Calculated properties

iridium monoboride, (100) surface slab, ca. 8 Å thick, outermost iridium exchanged for rhodium
functional: DFT (PBEsol)
nearest-neighbor distance averaged over all atoms: 2.007 Å
vertical height h between the lowest and highest atoms: 7.050 Å
nearest-neighbour separation between a substitutional atom and the host film: 2.041 Å

Ta$_4$VMn$_5$ (No. 123), (1 0 1) surface plane, film 11.7 angstroms in thickness
functional: HSE06 hybrid DFT
E$_{vac}$ − E$_F$: 3.81 eV

Mg$_2$LaPt (No. 63), (0 1 0) surface plane, film 5.2 angstroms in thickness
functional: rev-vdW-DF2
remark: doubtful
DOS within ~0.2 eV of E$_F$: 0.729 states/eV per atom

MgSnSi2O6 (R3), sheet, 1 layer
functional: DFT-LDA
calculated E$_g$ (direct): 4.187 eV

Sr$_2$ScTiO$_6$ (No. 12), neutral vacancy on the O sublattice (4-fold site), 30-atom simulation cell
functional: HSE06 hybrid DFT
DOS within ~0.4 eV of E$_F$: 0.150 states/eV per atom
spin polarization around the Fermi energy: -51.08 %
net spin magnetisation per cell: 1 μB
maximum atom-resolved spin moment: 0.246 μB

PdAg$_3$, (100) surface slab, t$_{film}$ ≈ 12 Å, surface ∥ parent {0001}_hex
functional: r2SCAN meta-GGA
DOS within ~0.2 eV of E$_F$: 0.256 states/eV per atom

cubic calcium difluoride, K incorporated on the Ca sublattice, with 6.25% potassium
functional: HSE06 hybrid DFT
calculated width of the largest electronic gap close to E$_F$: 9.076 eV
net spin magnetisation per cell: 1 μB
maximum atom-resolved spin moment: 0.079 μB
lab value: undoped CaF2 (Fm-3m): band gap = 12.2 eV

MnIr$_2$Al$_4$, (0001) surface slab, with a thickness of about 13 Å, orientation given in the ordered crystal's own axes
functional: r²SCAN+SOC
E$_{vac}$ − E$_F$: 4.18 eV

ZrFeSb (P63mc), (11-20) surface, 8.6 Å film
functional: MS0
remark: doubtful
E$_{vac}$ − E$_F$: 4.17 eV

Mg$_2$YNi (No. 63), (0 0 1) surface plane, film 12.3 angstroms in thickness
functional: r2SCAN meta-GGA
surface energy σ: 1.02 J/m2

Pd$_2$Ge$_3$ (No. 62)
functional: optPBE-vdW
DOS within ~0.4 eV of E$_F$: 0.262 states/eV per atom

Ba2In2O5 (Pmm2), neutral H interstitial, 36-atom cell, from the pure elements
functional: HSE06 hybrid DFT
remark: doubtful: it includes the strain energy of another functional's geometry
E$_f$: -0.43 eV

NbPt$_7$ (No. 2)
functional: HSE06 hybrid DFT
calculated E$_g$: 0.00 eV

Ga$_2$Al$_2$BAs$_5$ (No. 160), (11$\bar{2}$0) surface plane, film 7.8 angstroms in thickness
functional: HISS
calculated E$_g$: 1.84 eV

Ti4Pt3 (R-3), neutral H interstitial, 28-atom cell
functional: DFT (PBEsol)
DOS within ~0.4 eV of E$_F$: 1.038 states/eV per atom

Mg3Y3PdCuAl (P3), neutral Mg vacancy, 27-atom cell
functional: HSE06 hybrid DFT
DOS within ~0.4 eV of E$_F$: 0.612 states/eV per atom

silver antimony disulfide (No. 62)
functional: DFT (PBEsol)
harmonic average of the effective mass of holes over crystal directions: 1.643 mₑ

ScCo4Sb2 (P42/mnm)
functional: HSEsol
net magnetic moment μ: 0.96 μB per atom

Sc$_2$Ni$_3$Zn (No. 194), (10$\bar{1}$0) surface plane, film 4.3 angstroms in thickness
functional: r²SCAN+rVV10
surface energy σ: 1.98 J/m2

Nb4AlC2P (P-6m2), (11-20) surface, 4.8 Å film
functional: r2SCAN meta-GGA
DOS within ~0.2 eV of E$_F$: 0.593 states/eV per atom

In$_3$SbS$_6$ (No. 11), (0 1 0) surface plane, film 3.8 angstroms in thickness
functional: r²SCAN+SOC
remark: doubtful: it includes the strain energy of another functional's geometry
surface energy σ: 0.27 J/m2

Ta$_2$Nb$_2$W$_5$ (No. 71)
functional: r²SCAN+D3(BJ)-ATM
volume per atom: 16.6 Å³/atom

hexagonal molybdenum(IV) telluride, Lu incorporated on the Mo sublattice, 1/8 substitution
functional: optB88-vdW
remark: doubtful: it includes the strain energy of another functional's geometry
substitutional energy: -0.35 eV

HfCu$_2$ (No. 191), (11$\bar{2}$0) surface plane, film 12.7 angstroms in thickness
functional: r²SCAN+rVV10
E$_{vac}$ − E$_F$: 4.41 eV